First-principles data

[PET-OMat-S (machine-learned potential)] Ni2 Np1 (#166) (remark: doubtful: it relaxed to a cell whose proportions differ from the given one's by over 8%): shear modulus (Hill average) = 43.24 GPa, Young's modulus (Hill average) = 117.6 GPa, elastic constant C11 = 199.5 GPa, elastic constant C12 = 111.2 GPa, elastic constant C13 = 107.1 GPa, elastic constant C33 = 206.5 GPa
[HSE06] Ga9 Mn3 Y1 (#12) (remark: doubtful: it includes the strain energy of another functional's geometry): energy of formation = -0.09 eV/atom
[PBEsol] Be1 Cu1 Ga1 Se3 (#9) (remark: doubtful: it relaxed to a cell whose proportions differ from the given one's by over 8%): computed band gap = 0.88 eV
[mBEEF] Re3 Ta1 Ti1 (#42), -3.6% equibiaxial strain in (001): density of states within about 0.2 eV of the Fermi level = 0.589 states/eV per atom